Computed values

PBE linear response, mean field run on MnAs2 in Pnnm, #58, transition: Curie finished: Curie temperature TC in the mean-field approximation (linear-response method) = 109 K
r2SCAN linear response run on Sr2CoO3 in C2/m, transition: Curie finished: Curie temperature TC in the mean-field approximation (linear-response method) = 304 K, Weiss constant θ from linear-response Jij = 172 K, magnon band width W_mag (linear-response method) = 215 meV, Dsw (linear response) = 42 meV Å²